Calculated properties

r²SCAN predicts that a Zn atom (bonded to 4 O; 3.47 Å from the defect) (the higher in shift of 2 such) at an O vacancy holding one H (charge -1; as H on metal; the missing O was bonded to 2 Ga and 1 Zn; nearest metals Ga at 1.2 Å, Ga at 1.8 Å, Zn at 2.1 Å, Ga at 3.4 Å and Ga at 3.7 Å) in amorphous GaZnO_x (Ga/Zn = 1/1) (remark: not checked against measurements; a learned potential made the glass; metals trap two of the electrons; without the cell's charged background, about 0.2 eV higher per unit of positive charge; with the core hole its sign may differ) has an initial-state Zn 1s binding-energy shift (relative to its element's mean in the defect-free film) of 0.30 eV and an initial-state Zn 1s binding-energy shift (relative to the same atom without the defect) of -0.11 eV.

r²SCAN gives a Zn atom (bonded to 4 O; 3.24 Å from the defect) at an O vacancy holding one H (charge -1; as H on metal; the missing O was bonded to 1 In, 1 Ga and 2 Zn; nearest metals Zn at 1.3 Å, Ga at 1.9 Å, Zn at 1.9 Å, In at 2.6 Å and Ga at 3.2 Å) in a-InGaZnO4 (cooling rate 3 K/ps) (remark: not checked against measurements; a learned potential made the glass; it may ionize in a larger cell; metals trap two of the electrons, and in HSE06 such forms are almost never as stable as charge +1; without the cell's charged background, about 0.2 eV higher per unit of positive charge; with the core hole its sign may differ) an initial-state Zn 1s binding-energy shift (relative to its element's mean in the defect-free film) of 0.46 eV and an initial-state Zn 1s binding-energy shift (relative to the same atom without the defect) of 0.27 eV.